At the PET-OMat-S (machine-learned potential) level, GeNi6Ru2Si3 (Pm) shows a G_H of 65.63 GPa, a Young's modulus E in the Hill approximation of 177.6 GPa, a highest Γ-point phonon frequency of the simulation cell of 402.8 cm⁻¹, an enthalpy of mixing ΔH_mix from the Pmc21 end members RuNi3Ge2 and RuNi3Si2 of -4.234 meV/atom, a Poisson's ratio (Hill) of 0.353 and a longitudinal acoustic velocity (polycrystalline average) of 5.919 km s⁻¹.

According to PET-MAD-S 1.6 (machine-learned potential), P3SSc4 (Cmmm) has a G_H of 65.45 GPa, a Young's modulus E in the Hill approximation of 159.0 GPa, a highest Γ-point phonon frequency of the simulation cell of 333.6 cm⁻¹, a Poisson's ratio (Hill) of 0.214, a longitudinal acoustic velocity (polycrystalline average) of 7.259 km s⁻¹ and a polycrystalline transverse sound velocity of 4.377 km s⁻¹.